PBEsol predicts that TiTaHf2Si8 (Pm, monoclinic) has an average bond length from Ti to its 10 closest atoms of 2.676 Å and an average bond length from Ta to its 10 closest atoms of 2.727 Å.